Relaxed structures from a DFT study of a Ge vacancy near the interface of HfO2 on Ge(001)

They can include metastable forms and reference structures, such as a clean host or a free molecule. Learned potentials proposed many of the starting structures, and made any amorphous part.

A periodic cell (Ge87H4Hf37O86, charge -3, net moment 1 μB), relaxed in HSE06:
214
Lattice="11.3521 0 0 0 11.3521 0 -0.0988 -0.4446 27.7928" pbc="T T T"
Ge 0.391 2.419 0.506
Ge 8.15 5.501 0.536
Ge 5.859 7.922 0.484
Ge 11.081 8.741 0.509
Ge 2.673 0.003 0.632
Ge 5.086 3.207 0.677
Ge 3.279 4.985 0.664
Ge 8.784 11.275 0.718
Ge 9.803 6.988 1.723
Ge 7.068 9.757 1.733
Ge 4.198 1.339 1.97
Ge 1.459 4.061 1.984
Ge 4.203 6.864 1.952
Ge 1.306 9.862 2.008
Ge 10.102 1.375 2.095
Ge 6.922 4.066 2.051
Ge 11.272 5.567 3.199
Ge 5.658 11.186 3.236
Ge 2.765 8.361 3.3
Ge 8.458 8.381 3.282
Ge 8.482 2.71 3.379
Ge 2.769 2.636 3.487
Ge 5.621 5.562 3.484
Ge 0.001 11.225 3.548
Ge 7.063 1.222 4.736
Ge 9.89 4.188 4.746
Ge 1.334 6.933 4.712
Ge 4.216 9.798 4.71
Ge 4.19 4.102 4.842
Ge 7.056 7.016 4.805
Ge 9.845 9.766 4.798
Ge 1.397 1.279 4.951
Ge 5.65 2.663 6.181
Ge 11.276 2.751 6.231
Ge 2.739 5.532 6.191
Ge 8.477 5.586 6.199
Ge 11.289 8.345 6.177
Ge 5.608 8.411 6.201
Ge 2.842 11.174 6.249
Ge 8.434 11.191 6.214
Ge 4.256 1.268 7.647
Ge 9.849 1.289 7.616
Ge 7.048 4.13 7.591
Ge 4.151 6.978 7.595
Ge 1.361 9.754 7.611
Ge 1.354 4.144 7.666
Ge 9.876 6.971 7.657
Ge 7.02 9.805 7.662
Ge 2.792 2.678 9.036
Ge 8.456 2.735 9.04
Ge 5.583 5.544 8.992
Ge 11.292 11.206 9.003
Ge 11.3 5.575 9.078
Ge 2.742 8.348 9.07
Ge 8.466 8.412 9.08
Ge 5.613 11.196 9.103
Ge 1.432 1.181 10.433
Ge 6.968 6.985 10.427
Ge 7.056 1.309 10.461
Ge 4.189 4.135 10.46
Ge 9.898 4.132 10.479
Ge 4.085 9.842 10.486
Ge 9.973 9.76 10.521
Ge 1.268 7.017 10.557
Ge 8.583 -0.057 11.835
Ge 0.028 2.636 11.803
Ge 8.429 5.601 11.827
Ge 5.58 2.671 11.88
Ge 2.74 5.562 11.866
Ge 5.477 8.369 11.853
Ge 2.44 10.909 12.029
Ge 0.182 8.631 12.167
Ge 4.011 1.19 13.091
Ge 6.983 9.947 13.056
Ge 7.13 4.047 13.22
Ge 1.31 4.125 13.291
Ge 9.872 7.011 13.288
Ge 10.1 1.215 13.364
Ge 3.859 7.139 13.379
Ge 5.655 5.688 14.306
Ge 5.597 -0.005 14.471
Ge 9.128 3.186 14.531
Ge 10.749 5.064 14.484
Ge 8.076 8.329 14.484
Ge 2.663 2.54 14.646
O 6.669 7.177 14.722
Ge 1.755 8.643 14.792
Ge 0.413 0.018 15.087
H 6.46 0.983 15.317
O 4.838 10.203 15.527
O 1.525 1.454 15.617
O 0.693 7.509 15.698
H 11.091 5.134 15.959
O 3.606 2.92 16.081
O 5.739 5.247 16.058
O 7.829 8.794 16.218
O 8.886 2.921 16.34
O 3.068 5.666 16.297
O 2.823 8.594 16.278
O 10.747 0.106 16.598
O 8.405 5.903 16.662
Hf 6.549 7.12 16.853
O 8.061 0.398 17.284
Hf 1.963 6.997 17.264
Hf 4.117 9.838 17.345
Hf 7.587 4.161 17.433
Hf 4.057 4.421 17.444
O 2.084 10.748 17.424
O 4.357 0.688 17.477
O 5.875 3.053 17.463
O 4.976 7.997 17.477
Hf 2.48 1.371 17.71
O 10.121 8.761 17.839
O 0.238 5.929 17.921
Hf 6.279 1.141 17.959
Hf 9.805 1.508 17.974
O 2.15 3.377 18.035
Hf 9.732 6.773 18.119
Hf 8.198 9.841 18.067
Hf 0.291 10.164 18.226
O 6.141 10.308 18.248
O 6.023 5.577 18.407
O 7.766 7.7 18.534
O 0.509 1.054 18.694
O 8.088 2.513 18.83
O 10.524 3.368 18.795
O 2.858 5.703 18.797
O 1.607 8.472 18.821
O 8.529 5.111 18.972
O 9.732 11.013 18.968
Hf 0.878 4.367 19.157
O 3.912 9.879 19.491
O 2.852 1.176 19.803
O 4.268 3.75 19.809
O 5.8 0.998 19.876
Hf 6.925 6.422 19.947
O 10.092 6.853 20.055
O 7.768 10.109 20.12
O 0.43 10.313 20.21
Hf 9.087 3.684 20.41
Hf 5.713 10.227 20.435
O 6.063 8.151 20.528
O 1.238 3.025 20.725
Hf 3.427 5.461 20.732
Hf 2.395 9.103 20.658
Hf 0.978 1.004 20.796
O 10.139 1.621 20.864
Hf 4.422 2.088 20.855
O 1.272 5.581 20.869
Hf 9.51 10.532 21.064
O 7.872 5.222 21.24
O 3.387 7.393 21.212
O 5.393 5.783 21.41
O 10.498 4.48 21.612
Hf 10.903 6.765 21.83
O 9.533 8.727 21.993
O 4.203 9.568 21.967
O 2 10.831 21.972
O 8.12 2.966 22.125
O 0.909 8.297 22.069
O 5.428 0.325 22.243
Hf 5.173 7.769 22.346
O 3.174 1.747 22.421
O 3.01 4.429 22.439
O 10.871 -0.139 22.5
O 8.333 0.171 22.451
O 5.321 3.136 22.506
Hf 0.979 4.055 22.506
Hf 6.769 4.487 22.732
O 6.747 9.2 22.848
Hf 9.611 1.758 22.873
Hf 3.634 -0.137 23.236
O 0.346 2.151 23.205
O 9.511 6.47 23.338
O 6.765 6.685 23.303
Hf 0.618 9.796 23.409
O 0.676 5.814 23.488
Hf 8.395 8.231 23.682
Hf 6.735 -0.242 23.79
Hf 3.767 3.248 23.909
O 2.48 9.778 24.215
O 4.614 7.516 24.289
O 9.56 3.396 24.44
O 10.414 8.982 24.512
O 1.795 3.734 24.578
O 7.352 4.627 24.67
O 4.965 10.486 24.654
O 9.613 0.963 24.777
O 7.001 1.543 24.826
O 4.82 4.732 24.753
O 2.997 1.439 24.853
O 8.082 9.95 24.907
Hf 9.307 5.395 25.028
O 0.434 -0.214 25.131
Hf 1.022 1.733 25.112
Hf 6.06 6.3 25.231
Hf 1.408 5.722 25.422
O 8.089 7.035 25.453
Hf 3.653 8.844 25.562
O 2.194 7.493 25.715
Hf 9.856 10.533 25.659
Hf 8.491 2.309 25.8
O 10.95 5.721 26.109
O 5.221 7.784 26.638
O 11.143 2.385 26.659
O 8.61 4.106 26.949
O 2.507 4.881 26.908
H 0.309 7.92 26.995
O 8.6 0.511 27.057
H 5.456 2.365 27.057
O 3.334 9.929 27.225
O 6.694 6.036 27.601
O 9.894 9.685 27.64
O 1.525 0.814 27.651

A periodic cell (Ge87H4Hf37O86, charge -4), relaxed in HSE06:
214
Lattice="11.3521 0 0 0 11.3521 0 -0.0988 -0.4446 27.7928" pbc="T T T"
Ge 0.389 2.414 0.499
Ge 8.155 5.496 0.53
Ge 5.869 7.92 0.484
Ge 11.088 8.737 0.489
Ge 2.675 0.008 0.619
Ge 5.095 3.205 0.659
Ge 3.289 4.979 0.655
Ge 8.791 11.268 0.715
Ge 9.816 6.984 1.706
Ge 7.079 9.752 1.728
Ge 4.217 6.856 1.944
Ge 4.209 1.338 1.953
Ge 1.47 4.055 1.973
Ge 6.93 4.059 2.039
Ge 1.313 9.859 1.988
Ge 10.114 1.367 2.089
Ge 11.288 5.568 3.182
Ge 5.668 11.184 3.222
Ge 2.778 8.36 3.276
Ge 8.475 8.376 3.27
Ge 8.496 2.709 3.365
Ge 2.783 2.632 3.475
Ge 5.637 5.557 3.474
Ge 0.019 11.218 3.538
Ge 7.081 1.217 4.718
Ge 9.908 4.19 4.728
Ge 1.36 6.928 4.692
Ge 4.226 9.794 4.688
Ge 4.208 4.096 4.829
Ge 7.076 7.013 4.793
Ge 9.864 9.76 4.787
Ge 1.416 1.273 4.939
Ge 5.672 2.658 6.164
Ge 11.296 2.753 6.21
Ge 2.761 5.526 6.177
Ge 8.504 5.588 6.186
Ge 11.321 8.341 6.156
Ge 5.622 8.411 6.177
Ge 2.866 11.171 6.236
Ge 8.452 11.188 6.198
Ge 4.285 1.262 7.636
Ge 9.867 1.296 7.593
Ge 7.069 4.129 7.569
Ge 4.174 6.974 7.576
Ge 9.918 6.971 7.636
Ge 1.383 9.756 7.597
Ge 7.034 9.801 7.639
Ge 1.381 4.132 7.654
Ge 11.307 -0.139 8.977
Ge 2.826 2.667 9.024
Ge 8.473 2.734 9.021
Ge 5.611 5.541 8.972
Ge 8.504 8.423 9.033
Ge -0.009 5.579 9.062
Ge 2.768 8.346 9.051
Ge 5.646 11.195 9.096
Ge 1.46 1.162 10.418
Ge 4.217 4.133 10.444
Ge 9.932 4.127 10.444
Ge 7.025 6.991 10.372
Ge 7.089 1.31 10.467
Ge 4.139 9.814 10.472
Ge 10.001 9.761 10.492
Ge 1.315 7.01 10.55
Ge 8.634 -0.044 11.839
Ge 0.06 2.644 11.765
Ge 8.463 5.602 11.787
Ge 5.535 8.322 11.818
Ge 5.615 2.678 11.879
Ge 2.835 5.604 11.858
Ge 2.486 10.884 12.003
Ge 0.248 8.671 12.14
Ge 7.006 9.952 13.026
Ge 4.011 1.191 13.072
Ge 7.164 4.083 13.223
Ge 1.344 4.151 13.214
Ge 9.896 7.055 13.219
Ge 10.166 1.25 13.376
Ge 3.874 7.239 13.412
Ge 5.661 5.729 14.236
Ge 5.612 0.001 14.443
Ge 10.788 5.103 14.407
Ge 9.163 3.219 14.526
Ge 8.102 8.351 14.478
Ge 2.67 2.584 14.6
O 6.704 7.198 14.711
Ge 0.46 0.113 15.122
Ge 1.401 8.864 15.052
H 6.48 0.999 15.271
O 4.891 10.223 15.546
O 1.579 1.539 15.69
O 3.743 3.162 15.835
H 11.224 5.358 15.843
O 5.693 5.309 16.011
O 2.82 8.56 16.196
O 7.881 8.786 16.232
O 8.912 2.935 16.333
O 2.935 5.755 16.3
O 0.4 8.381 16.549
O 10.742 0.099 16.61
O 8.394 5.893 16.66
Hf 6.535 7.121 16.831
O 8.024 0.412 17.293
Hf 4.035 4.5 17.314
Hf 4.096 9.824 17.312
O 5.875 3.051 17.421
Hf 7.58 4.144 17.417
Hf 1.946 7.086 17.407
O 4.309 0.718 17.453
O 4.941 7.984 17.466
O 2.072 10.697 17.452
Hf 2.422 1.312 17.822
Hf 6.233 1.149 17.945
O 0.247 5.933 17.895
Hf 9.794 1.513 17.988
O 2.217 3.36 17.967
Hf 8.147 9.852 18.09
Hf 0.239 10.029 18.143
Hf 9.701 6.738 18.16
O 9.934 8.746 18.23
O 6.093 10.31 18.251
O 5.967 5.554 18.373
O 7.689 7.662 18.534
O 0.492 1.087 18.706
O 8.097 2.537 18.831
O 10.532 3.416 18.798
O 2.853 5.711 18.81
O 9.707 -0.298 18.965
O 8.471 5.114 18.965
O 1.669 8.424 18.95
Hf 0.928 4.349 19.117
O 3.896 9.881 19.489
O 5.775 1.005 19.868
O 2.837 1.145 19.862
O 4.252 3.745 19.892
Hf 6.856 6.398 19.923
O 10.125 6.674 20.079
O 7.733 10.114 20.13
O 0.433 10.296 20.168
Hf 9.099 3.725 20.41
Hf 5.68 10.23 20.427
O 6.026 8.145 20.524
O 1.235 3.009 20.708
Hf 2.406 9.124 20.713
Hf 0.912 0.973 20.8
Hf 3.415 5.451 20.76
O 10.136 1.648 20.854
Hf 4.419 2.083 20.898
O 1.264 5.538 20.866
Hf 9.505 10.477 21.029
O 7.862 5.245 21.234
O 3.374 7.386 21.263
O 5.381 5.778 21.431
O 10.482 4.424 21.706
Hf 10.916 6.731 21.857
O 9.511 8.673 21.956
O 4.197 9.579 21.982
O 1.979 10.846 22.007
O 8.102 2.967 22.101
O 0.894 8.296 22.094
O 5.416 0.333 22.248
O 8.335 0.152 22.435
Hf 5.17 7.768 22.353
O 10.857 -0.155 22.453
O 3.179 1.76 22.472
Hf 0.98 4.014 22.502
O 3.011 4.439 22.481
O 5.323 3.139 22.552
Hf 6.775 4.489 22.724
Hf 9.594 1.754 22.847
O 6.744 9.191 22.845
O 0.341 2.115 23.206
Hf 3.627 -0.127 23.263
O 6.76 6.681 23.313
O 9.514 6.455 23.354
Hf 0.614 9.805 23.413
O 0.695 5.796 23.482
Hf 8.389 8.214 23.675
Hf 6.737 -0.25 23.774
Hf 3.766 3.251 23.946
O 2.476 9.775 24.227
O 4.61 7.508 24.297
O 9.543 3.382 24.436
O 10.392 8.982 24.487
O 1.775 3.711 24.593
O 7.338 4.62 24.668
O 4.967 10.481 24.655
O 9.592 0.946 24.757
O 6.991 1.531 24.822
O 4.795 4.734 24.821
O 2.994 1.428 24.89
O 8.064 9.933 24.906
Hf 9.298 5.379 25.037
O 0.415 -0.225 25.127
Hf 1.018 1.724 25.12
Hf 6.054 6.294 25.242
Hf 1.408 5.713 25.416
O 8.091 7.026 25.456
Hf 3.652 8.835 25.564
Hf 9.834 10.525 25.648
O 2.192 7.486 25.72
Hf 8.484 2.294 25.791
O 10.95 5.711 26.102
O 5.227 7.787 26.641
O 11.121 2.371 26.655
O 8.609 4.099 26.939
O 2.494 4.874 26.909
H 5.467 2.361 27.04
H 0.307 7.924 26.969
O 8.594 0.501 27.052
O 3.341 9.928 27.221
O 1.527 0.818 27.631
O 6.699 6.033 27.595
O 9.893 9.678 27.627

A periodic cell (Ge87H4Hf37O86, charge -4), relaxed in HSE06:
214
Lattice="11.3521 0 0 0 11.3521 0 -0.0988 -0.4446 27.7928" pbc="T T T"
Ge 0.391 2.419 0.507
Ge 8.147 5.502 0.532
Ge 5.86 7.922 0.48
Ge 11.081 8.74 0.5
Ge 2.672 0.005 0.623
Ge 5.085 3.207 0.668
Ge 3.28 4.984 0.668
Ge 8.785 11.273 0.721
Ge 9.807 6.986 1.714
Ge 7.069 9.753 1.731
Ge 4.201 1.337 1.961
Ge 1.463 4.057 1.987
Ge 6.923 4.062 2.044
Ge 4.211 6.86 1.951
Ge 1.306 9.861 1.996
Ge 10.108 1.371 2.096
Ge 11.276 5.566 3.194
Ge 5.659 11.183 3.23
Ge 2.767 8.359 3.287
Ge 8.463 8.376 3.277
Ge 8.486 2.709 3.372
Ge 2.775 2.629 3.486
Ge 5.629 5.557 3.482
Ge 0.009 11.219 3.545
Ge 7.071 1.216 4.728
Ge 9.895 4.187 4.739
Ge 1.347 6.928 4.705
Ge 4.215 9.793 4.697
Ge 4.199 4.095 4.839
Ge 7.065 7.012 4.802
Ge 9.852 9.759 4.795
Ge 1.403 1.271 4.949
Ge 5.66 2.654 6.178
Ge 11.281 2.748 6.223
Ge 2.749 5.524 6.189
Ge 8.488 5.583 6.196
Ge 11.304 8.338 6.169
Ge 5.608 8.407 6.187
Ge 2.848 11.165 6.245
Ge 8.439 11.185 6.209
Ge 4.265 1.255 7.643
Ge 9.855 1.287 7.609
Ge 7.058 4.124 7.585
Ge 4.162 6.971 7.59
Ge 9.901 6.963 7.65
Ge 1.368 9.748 7.611
Ge 7.02 9.795 7.648
Ge 1.365 4.13 7.664
Ge 2.804 2.659 9.032
Ge 8.463 2.729 9.038
Ge 5.596 5.535 8.986
Ge 8.48 8.41 9.046
Ge 11.291 11.2 8.996
Ge -0.024 5.573 9.079
Ge 2.752 8.338 9.066
Ge 5.621 11.183 9.103
Ge 1.438 1.163 10.432
Ge 4.192 4.127 10.449
Ge 7.002 6.984 10.397
Ge 7.059 1.304 10.462
Ge 9.923 4.122 10.467
Ge 4.11 9.812 10.491
Ge 9.969 9.75 10.505
Ge 1.299 7.004 10.571
Ge 8.6 -0.047 11.829
Ge 0.037 2.626 11.799
Ge 8.46 5.602 11.808
Ge 5.503 8.315 11.839
Ge 5.595 2.676 11.875
Ge 2.802 5.572 11.875
Ge 2.457 10.889 12.025
Ge 0.227 8.666 12.15
Ge 6.991 9.935 13.025
Ge 4.013 1.192 13.086
Ge 7.169 4.048 13.214
Ge 1.331 4.131 13.263
Ge 9.902 7.024 13.268
Ge 10.139 1.194 13.377
Ge 3.89 7.156 13.432
Ge 5.689 5.668 14.268
Ge 5.603 -0.02 14.448
Ge 9.149 3.169 14.508
Ge 10.76 5.055 14.459
Ge 8.092 8.333 14.469
Ge 2.659 2.547 14.643
O 6.696 7.17 14.707
Ge 1.597 8.634 14.856
Ge 0.426 0.008 15.115
H 6.466 0.966 15.297
O 4.839 10.206 15.525
O 1.527 1.482 15.646
H 11.13 5.154 15.928
O 0.546 7.603 15.93
O 5.749 5.249 16.044
O 3.62 2.955 16.058
O 7.835 8.802 16.209
O 8.891 2.931 16.333
O 3.035 5.685 16.311
O 2.788 8.583 16.281
O 10.725 0.139 16.618
O 8.411 5.915 16.655
Hf 6.55 7.124 16.828
O 8.039 0.407 17.278
Hf 1.944 7.016 17.316
Hf 4.099 9.826 17.323
Hf 7.585 4.169 17.413
Hf 4.051 4.442 17.422
O 2.072 10.745 17.444
O 4.344 0.688 17.467
O 5.873 3.057 17.458
O 4.974 7.996 17.46
Hf 2.472 1.369 17.71
O 10.088 8.789 17.89
Hf 6.262 1.148 17.95
Hf 9.792 1.521 17.957
O 2.167 3.374 18.044
O 0.231 5.903 17.974
Hf 9.74 6.783 18.103
Hf 8.187 9.85 18.064
Hf 0.268 10.179 18.232
O 6.127 10.307 18.25
O 6.018 5.579 18.398
O 7.757 7.703 18.52
O 0.513 1.057 18.707
O 8.08 2.525 18.828
O 10.527 3.359 18.805
O 2.86 5.7 18.819
O 1.588 8.476 18.859
O 8.535 5.116 18.955
O 9.71 11.046 18.971
Hf 0.886 4.352 19.169
O 3.903 9.864 19.482
O 2.854 1.173 19.817
O 4.273 3.749 19.841
O 5.793 0.999 19.872
Hf 6.927 6.428 19.927
O 10.071 6.865 20.055
O 7.763 10.108 20.122
O 0.39 10.319 20.223
Hf 9.084 3.687 20.397
Hf 5.705 10.226 20.415
O 6.058 8.152 20.522
O 1.241 3.021 20.746
Hf 3.429 5.455 20.747
Hf 2.395 9.1 20.67
Hf 0.975 1.002 20.796
O 10.141 1.623 20.879
Hf 4.421 2.082 20.868
O 1.268 5.578 20.882
Hf 9.508 10.543 21.058
O 7.87 5.225 21.223
O 3.385 7.393 21.224
O 5.395 5.787 21.413
O 10.495 4.478 21.613
Hf 10.895 6.759 21.818
O 9.531 8.739 22
O 4.204 9.574 21.965
O 1.994 10.828 21.971
O 8.115 2.972 22.118
O 0.902 8.292 22.073
O 5.421 0.334 22.246
Hf 5.177 7.773 22.342
O 3.171 1.749 22.437
O 10.86 -0.138 22.516
O 8.325 0.18 22.452
O 5.317 3.144 22.525
Hf 0.973 4.055 22.519
O 3.004 4.437 22.463
Hf 6.772 4.494 22.718
O 6.745 9.201 22.85
Hf 9.606 1.764 22.876
Hf 3.628 -0.137 23.237
O 0.338 2.155 23.226
O 9.502 6.47 23.331
O 6.763 6.687 23.302
Hf 0.605 9.792 23.408
O 0.661 5.811 23.5
Hf 8.393 8.234 23.679
Hf 6.731 -0.239 23.784
Hf 3.765 3.251 23.926
O 2.472 9.777 24.213
O 4.609 7.514 24.285
O 9.546 3.397 24.439
O 10.409 8.977 24.521
O 1.79 3.734 24.595
O 7.341 4.632 24.661
O 4.96 10.484 24.651
O 9.605 0.964 24.781
O 6.993 1.541 24.833
O 4.801 4.733 24.794
O 2.997 1.44 24.867
O 8.077 9.953 24.905
Hf 9.3 5.397 25.023
O 0.428 -0.217 25.137
Hf 1.022 1.73 25.125
Hf 6.053 6.3 25.23
Hf 1.397 5.722 25.429
O 8.088 7.036 25.452
Hf 3.649 8.843 25.556
O 2.189 7.493 25.714
Hf 9.849 10.533 25.659
Hf 8.484 2.306 25.803
O 10.937 5.722 26.113
O 5.219 7.788 26.635
O 11.134 2.387 26.663
O 8.602 4.107 26.942
O 2.484 4.891 26.924
H 5.453 2.366 27.047
H 0.301 7.927 26.981
O 8.594 0.512 27.061
O 3.333 9.931 27.216
O 1.529 0.823 27.64
O 6.693 6.038 27.593
O 9.89 9.684 27.636

A periodic cell (Ge87H4Hf37O86), relaxed in HSE06:
214
Lattice="11.3521 0 0 0 11.3521 0 -0.0988 -0.4446 27.7928" pbc="T T T"
Ge 0.297 2.456 0.478
Ge 8.134 5.526 0.51
Ge 5.846 7.935 0.514
Ge 11.06 8.754 0.475
Ge 2.615 0.1 0.571
Ge 5.051 3.236 0.646
Ge 3.253 5.003 0.675
Ge 8.768 11.26 0.69
Ge 9.776 7.015 1.696
Ge 7.041 9.774 1.726
Ge 4.155 1.379 1.935
Ge 1.274 9.918 1.945
Ge 1.404 4.089 1.951
Ge 6.892 4.088 2.007
Ge 4.174 6.881 1.951
Ge 10.061 1.371 2.078
Ge 11.23 5.595 3.171
Ge 2.734 8.411 3.249
Ge 5.604 11.206 3.198
Ge 8.444 2.735 3.337
Ge 8.432 8.394 3.262
Ge 2.716 2.654 3.452
Ge 5.599 5.571 3.462
Ge 11.33 11.233 3.523
Ge 7.022 1.241 4.678
Ge 9.854 4.206 4.71
Ge 1.306 6.969 4.655
Ge 4.178 9.818 4.685
Ge 4.157 4.11 4.799
Ge 7.033 7.025 4.779
Ge 9.823 9.776 4.764
Ge 1.362 1.294 4.924
Ge 5.614 2.665 6.136
Ge 2.707 5.553 6.122
Ge 11.264 8.355 6.139
Ge 8.403 11.214 6.143
Ge 11.236 2.767 6.189
Ge 8.447 5.594 6.174
Ge 5.581 8.423 6.16
Ge 2.801 11.189 6.227
Ge 7.012 4.126 7.548
Ge 4.117 6.979 7.531
Ge 4.231 1.275 7.614
Ge 9.796 1.31 7.562
Ge 1.329 4.159 7.599
Ge 9.863 6.977 7.621
Ge 1.31 9.77 7.584
Ge 7.014 9.826 7.588
Ge 5.537 5.532 8.924
Ge 11.207 -0.13 8.958
Ge 2.757 2.696 8.976
Ge 8.42 2.739 9.013
Ge 11.297 5.576 9.03
Ge 2.715 8.347 8.998
Ge 8.452 8.443 9.009
Ge 5.614 11.193 9.039
Ge 1.396 1.172 10.344
Ge 6.953 6.991 10.292
Ge 7.016 1.31 10.441
Ge 4.14 4.14 10.415
Ge 9.892 4.13 10.432
Ge 4.117 9.807 10.387
Ge 1.257 7.024 10.495
Ge 9.937 9.756 10.511
Ge 8.401 5.646 11.701
Ge 0.053 2.646 11.765
Ge 5.526 2.677 11.838
Ge 2.768 5.627 11.831
Ge 5.426 8.249 11.75
Ge 8.461 -0.106 11.857
Ge 2.419 10.851 11.859
Ge 0.239 8.686 12.092
Ge 3.838 1.235 13.001
Ge 6.822 9.84 13.033
Ge 7.044 4.16 13.085
Ge 9.856 7.089 13.117
Ge 1.282 4.215 13.229
Ge 9.909 1.394 13.297
Ge 3.785 7.231 13.415
Ge 5.605 5.729 14.275
Ge 5.244 -0.186 14.352
Ge 8.963 3.37 14.419
Ge 10.685 5.154 14.361
Ge 8.076 8.324 14.431
O 1.144 10.6 14.487
Ge 2.589 2.642 14.647
O 6.663 7.187 14.762
Ge 0.047 0.512 15.136
O 4.051 10.072 15.382
H 6.046 0.475 15.508
Ge 2.3 9.812 15.481
O 1.374 1.647 15.715
H 11.082 5.402 15.812
O 1.655 8.322 16.046
O 3.552 2.854 16.141
O 8.588 3.054 16.148
O 5.809 5.224 16.067
O 7.913 8.781 16.205
O 3.143 5.638 16.36
O 10.826 -0.101 16.694
O 8.39 5.965 16.682
Hf 6.559 7.143 16.833
O 4.796 8.036 17.209
O 2.248 10.642 17.151
Hf 7.503 4.184 17.35
Hf 2.079 6.887 17.418
O 4.453 0.679 17.495
O 5.817 3.031 17.522
Hf 4.139 4.406 17.525
O 8.325 0.429 17.558
Hf 2.566 1.469 17.618
Hf 4.42 9.931 17.663
O 10.275 8.577 17.836
O 0.342 5.932 17.861
O 6.328 10.324 17.858
Hf 6.441 1.162 18.026
Hf 8.388 9.769 18.022
O 2.263 3.387 18.152
Hf 9.733 6.644 18.164
Hf 0.451 9.987 18.174
O 5.895 5.693 18.412
Hf 9.919 1.402 18.518
O 7.799 7.713 18.56
O 0.679 1.081 18.652
O 8.017 2.595 18.814
O 1.931 8.42 18.802
O 10.499 3.439 18.865
O 2.922 5.684 18.899
O 8.399 5.128 18.957
O 10.023 10.698 19.131
Hf 0.888 4.331 19.222
O 4.171 9.909 19.641
O 3.072 1.186 19.703
O 5.913 0.876 19.912
O 4.38 3.733 19.918
Hf 6.895 6.432 19.96
O 7.755 10.13 19.998
O 1.069 10.373 20
O 10.192 6.543 20.103
Hf 8.952 3.729 20.406
O 9.764 1.515 20.576
O 6.06 8.137 20.565
O 1.239 2.963 20.739
Hf 1.406 0.943 20.775
Hf 3.462 5.381 20.835
Hf 2.556 9.099 20.751
Hf 5.893 10.236 20.829
Hf 4.576 2.045 20.927
O 1.182 5.487 20.929
Hf 9.374 10.553 21.153
O 7.889 5.296 21.291
O 3.396 7.312 21.318
O 5.405 5.75 21.48
O 10.382 3.892 21.831
Hf 10.973 6.84 21.899
O 9.52 8.692 21.919
O 0.925 8.372 22.039
O 7.956 2.954 22.079
O 4.223 9.534 22.093
O 2.1 10.786 22.066
O 10.959 -0.088 22.255
O 5.434 0.381 22.343
O 3.106 1.691 22.284
Hf 5.168 7.73 22.409
O 8.269 0.236 22.452
O 2.983 4.399 22.509
O 5.293 3.125 22.602
Hf 0.944 3.954 22.575
O 6.764 9.334 22.695
Hf 9.65 1.913 22.797
Hf 6.758 4.503 22.762
O 9.536 6.493 23.331
O 6.794 6.778 23.322
Hf 3.65 -0.097 23.376
O 0.351 2.095 23.352
Hf 0.632 9.901 23.401
O 0.635 5.763 23.462
Hf 8.379 8.226 23.652
Hf 6.776 -0.139 23.943
Hf 3.791 3.303 23.992
O 4.628 7.523 24.328
O 2.462 9.832 24.294
O 9.489 3.406 24.401
O 10.381 9.058 24.399
O 9.456 0.932 24.624
O 1.791 3.713 24.637
O 7.321 4.7 24.666
O 5.016 10.486 24.702
O 3.072 1.44 24.82
O 4.795 4.783 24.801
O 8.023 9.901 24.909
O 6.91 1.613 24.954
Hf 9.299 5.407 25.043
O 0.368 -0.159 25.083
Hf 1.074 1.737 25.242
Hf 6.079 6.348 25.301
Hf 1.406 5.723 25.443
O 8.118 7.072 25.441
Hf 3.635 8.838 25.617
Hf 9.807 10.567 25.622
O 2.179 7.497 25.694
Hf 8.524 2.309 25.825
O 10.944 5.718 26.101
O 10.966 2.351 26.613
O 5.204 7.825 26.666
O 8.604 4.144 26.897
O 2.478 4.899 26.908
O 8.605 0.495 27.003
H 5.386 2.402 27.013
H 0.276 7.929 26.958
O 3.277 9.997 27.185
O 1.507 0.95 27.504
O 6.679 6.066 27.547
O 9.872 9.691 27.578
